Computed values

When CuIrMg4 (space group I422) (at p = 10 GPa) is calculated with vdW-DF-cx (remark: without LO-TO splitting), the highest zone-center phonon is 364 cm-1.